Calculated properties

Q: What does TASK give for CsIrS2 in R-3m?
A: The theoretical E$_g$ is 0.2 eV.

Q: What does PBEsol+D3(BJ) give for ordered Cd$_{0.5}$Mg$_{0.5}$S$_{0.5}$Te$_{0.5}$ in Pmm2, orthorhombic (remark: doubtful: it includes the strain energy of another functional's geometry)?
A: The E$_f$ is -0.7 eV/atom.

Task: estimate the DFT-LDA result for Y$_2$SiSe in P4/mmm, tetragonal (lattice parameters set to Sc$_2$SiSe values).
Answer: density of states N(E) averaged over approximately E$_F$ ± 0.2 eV 0.234 states/eV per atom and mean magnitude of the group velocity on the Fermi surface 5.702 10⁵ m/s

Q: What does SevenNet-l3i5 (machine-learned potential) give for YSc$_2$Rh$_3$Ni$_3$In$_3$ in Imm2, orthorhombic?
A: The E$_f$ is -0.6 eV/atom.

Task: estimate the DFT (PBEsol) result for Zn$_2$TiO$_4$ in P$\bar{3}$m1, trigonal.
Answer: lowest zone-center optical phonon frequency (negative if imaginary) -68.96 cm⁻¹

Q: What does MACE-MPA-0 (machine-learned potential) give for ordered LiBa$_{0.5}$Ca$_{0.5}$Sb$_{0.75}$As$_{0.25}$ in Cm, monoclinic?
A: The S-wave velocity of the polycrystalline material is 2.458 km/s and the θ$_D$ from elastic constants is 270.1 K.

Q: What does r2SCAN+D4 give for Li$_2$TlSbO$_4$ in I$\bar{4}$2m, tetragonal?
A: The electron effective mass m* is 0.99 m_e.

Task: estimate the HISS result for CuAgZnSiSTe$_3$ in P1, triclinic (remark: doubtful).
Answer: directionally averaged hole effective mass (harmonic mean) 0.470 m_e

Task: estimate the r2SCAN+D4 result for In$_7$N$_2$P$_4$As in R3m, rhombohedral (-2.25% [11$\bar{2}$0] uniaxial strain).
Answer: average volume per atom 23 Å³/atom

Q: What does r2SCAN meta-GGA give for Mg$_3$Pt$_6$CoNi$_2$ in C2/m, monoclinic?
A: The density of states N(E) averaged over approximately E$_F$ ± 0.4 eV is 0.560 states/eV per atom, the spin polarization around the Fermi energy is -38.75 % and the maximum local spin moment is 2.217 μB.

Q: What does HSE06 hybrid DFT give for Cu3Au-type Pd$_3$Sn (ε$_{biax}$ = +3% in the (110) plane)?
A: The E$_{strain}$ is 22.63 meV atom⁻¹ and the average in-plane stress (tensile positive) is 6.918 GPa.

Task: estimate the optB88-vdW result for VNb2CN2 in Amm2 (remark: doubtful: it includes the strain energy of another functional's geometry).
Answer: E$_f$ -0.9 eV/atom

Q: What does PBEsol+DMFT give for Ti3AuN in Pm-3m (+3% biaxial strain in the (001) plane)?
A: The largest screened d-shell local moment in the paramagnetic phase is 0.327 μB, the max. instantaneous d moment is 1.609 μB and the m*/m$_{band}$ is 1.413.

Q: What does r2SCAN meta-GGA give for Ba$_2$ZnH$_6$ in P$\bar{3}$m1, trigonal (ε$_{biax}$ = +2.4% in the (0001) plane)?
A: The lowest zone-center optical phonon frequency (negative if imaginary) is 95.58 cm⁻¹, the average electronic part of the relative permittivity is 5.166 and the static refractive index n(0) averaged over directions is 2.273.

Q: What does HSE06 hybrid DFT give for WMoRhPt in Pmmm?
A: The density of states N(E) averaged over approximately E$_F$ ± 0.2 eV is 0.459 states/eV per atom, the mean magnitude of the group velocity on the Fermi surface is 5.950 10⁵ m/s, the G$_{VRH}$ is 181.1 GPa, the E$_{Hill}$ is 457.3 GPa, the Poisson's ratio ν$_H$ in the Hill approximation is 0.263 and the polycrystalline longitudinal elastic wave velocity v$_l$ is 5.865 km/s.

Q: What does optB86b-vdW give for FrRuF$_6$ in R$\bar{3}$m, rhombohedral?
A: The magnetic moment is 0.4 μ_B/atom.